DFT results

DFT (LDA) run on Co3Fe2Pt4Mn in P2/m (remark: doubtful: it includes the strain energy of another functional's geometry) finished: energy of mixing from MnPt4Co5 and MnPt4Fe5 in the P4/m structure = 4.316 meV/atom
DFT-HSE06 run on Co3Si in P63/mmc, Mg substituting for Co, 1 in 18 finished: density of states within about 0.4 eV of the Fermi level = 0.385 states/eV per atom
DFT-r2SCAN run on Al9Y2Ca in R-3m, substitutional W impurity at the Ca site (W(Ca)), 1/4 substitution (remark: doubtful) finished: substitution energy = 2.71 eV
Stillinger-Weber (force field) run on HgCdS2 in P3m1 finished: volume = 25.0 Å³ per atom